Computed values

tetragonal Na3O4F (I4/mmm, No. 139)
functional: SevenNet-l3i5 (machine-learned potential)
E_f: -1.24 eV atom⁻¹

tetragonal Cs2SrCaI2Br4 (I4/mmm, No. 139), lattice parameters set to Cs2SrMnI2Br4 values
functional: M06-SX
calculated direct band gap: 5.424 eV

tetragonal LaVO4 (I41/amd)
functional: r²SCAN+D3(BJ)
E_f: -3.29 eV atom⁻¹

tetragonal Au3Zn (P4/mmm, No. 123)
functional: HSE06
lowest ω_opt(Γ) (< 0 if imaginary): 63.16 cm⁻¹

Cr3Ge (Pm-3n)
functional: LDA
remark: without LO-TO splitting
highest Γ-point phonon frequency: 338 cm⁻¹

rock-salt TiC (Fm-3m), -0.75% uniaxial strain along [001]
functional: GFN1-xTB (tight binding)
lowest ω_opt(Γ) (< 0 if imaginary): 372.6 cm⁻¹

ZnTiIrGa (F-43m)
functional: BLYP
calculated bandgap energy: 0.25 eV

trigonal Li2Ta2SeS3 (P3m1, No. 156)
functional: r2SCAN
effective mass of electrons: 0.50 m₀

orthorhombic HfGe (Cmcm, No. 63)
functional: PBEsol
density of electronic states g(E) within roughly 0.2 eV on either side of the Fermi level: 0.309 states/eV per atom
Drude ħω_p (rms average over x, y and z): 3.728 eV
ρ × λ (directional average): 21.62 10⁻¹⁶ Ω m²
energy relative to the Fm-3m phase: -63.74 meV atom⁻¹

rhombohedral InAlPAs (R3m, No. 160)
functional: DD-PBE0
calculated direct band gap: 1.751 eV

MoSi2-type Au2Al (I4/mmm), +2% biaxial strain in the (110) plane
functional: PET-OMAD-S (machine-learned potential)
volume per atom: 16.3 Å³ per atom

rhombohedral KNaNb2O6 (R3m, No. 160)
functional: LDA (VWN)
remark: doubtful: it includes the strain energy of another functional's geometry
ΔE_mix vs. R3m KNbO3 and R3m NaNbO3: 1.781 meV atom⁻¹

VPd7 (Fm-3m)
functional: PET-OMat-S (machine-learned potential)
polycrystalline longitudinal elastic wave velocity vl: 5.056 km/s
aggregate shear-wave velocity VS: 2.481 km/s
ΘD (elastic): 335.9 K

rhombohedral BaRhZn2 (R3m, No. 160), lattice parameters set to BaRhCu2 values
functional: r2SCAN
density of electronic states g(E) within roughly 0.2 eV on either side of the Fermi level: 0.445 states/eV per atom
average Fermi velocity: 4.426 10⁵ m/s
Drude ħω_p (rms average over x, y and z): 3.692 eV
basal-plane Drude plasma energy ħω_p: 4.205 eV
free-carrier plasma energy in the c direction: 2.352 eV
ρ × λ (directional average): 20.80 10⁻¹⁶ Ω m²

NaLiBe2As2 (P-3m1)
functional: PBEsol
a: 3.781 angstrom
lattice parameter c: 8.067 angstrom
theoretical density: 3.288 g/cm^3
average nearest-neighbor distance ⟨dNN⟩: 2.439 angstrom

LaRu2GeP (I4mm)
functional: WC
density of electronic states g(E) within roughly 0.2 eV on either side of the Fermi level: 0.454 states/eV per atom